DFT results

[r²SCAN shifted to the HSE06 gap] Rb2PuP2O8 (P-3): direct absorption onset at α = 1 μm⁻¹ = 3.61 eV, theoretical absorption onset energy minus bandgap = 0.32 eV, direct absorption onset at α = 10 μm⁻¹ = 4.29 eV, coefficient of direct absorption for 589 nm light = 0.00 per μm, ideal solar cell efficiency for a 0.5 μm thick absorber with direct absorption only = 0.8 %
[r²SCAN shifted to the HSE06 gap] TlReO4 (P21/c): direct absorption onset at α = 1 μm⁻¹ = 4.26 eV, theoretical absorption onset energy minus bandgap = 0.00 eV, direct absorption onset at α = 10 μm⁻¹ = 4.28 eV, coefficient of direct absorption for 589 nm light = 0.00 per μm, ideal solar cell efficiency for a 0.5 μm thick absorber with direct absorption only = 0.0 %
[r²SCAN shifted to the HSE06 gap] Sr2TiO9As2 (Cc): direct absorption onset at α = 1 μm⁻¹ = 4.82 eV, theoretical absorption onset energy minus bandgap = 0.02 eV, direct absorption onset at α = 10 μm⁻¹ = 5.20 eV, coefficient of direct absorption for 589 nm light = 0.00 per μm, ideal solar cell efficiency for a 0.5 μm thick absorber with direct absorption only = 0.0 %
[r²SCAN+rVV10 shifted to the HSE06 gap] PuCaKBr6 (P-31c): direct absorption onset at α = 1 μm⁻¹ = 5.45 eV, theoretical absorption onset energy minus bandgap = 1.85 eV, direct absorption onset at α = 10 μm⁻¹ = 6.15 eV, coefficient of direct absorption for 589 nm light = 0.00 per μm, ideal solar cell efficiency for a 0.5 μm thick absorber with direct absorption only = 0.0 %